compound & space group & method & result \\
\hline
C$_{10}$H$_{13}$ClN$_4$O$_5$S$_2$ & #2 & r2SCAN+rVV10 shifted to the HSE06 gap & refractive index at 589 nm for light polarized at 29° to a 1.59; refractive index at 589 nm nearly normal to the ab plane 1.85; principal refractive index at 589 nm (45° from b) 1.95 \\
K$_2$Ce(PO$_4$)$_2$ & #141 & DFT-r2SCAN & ⟨q$_{Bader}$⟩(K) 0.90 e; ⟨q$_{Bader}$⟩(Ce) 2.54 e; ⟨q$_{Bader}$⟩(P) 3.87 e; ⟨q$_{Bader}$⟩(O) -1.51 e \\
TaNb12Ir3 & Pmmm & DFT-r2SCAN & average volume per atom 17.4 Å^3/atom \\
CdAl$_2$GeO$_6$ & #15 & DFT-r2SCAN & density of states effective mass for electrons 0.39 m_e; electron effective density of states (Nc) at room temperature 6.1e+18 cm⁻³; CB1–CB2 separation 2.54 eV; hole effective mass m$_h$* 8.9 m_e; DOS effective mass m*$_{DOS}$ (holes) 13 m_e; effective density of states in the valence band at room temperature 1.2e+21 cm⁻³ \\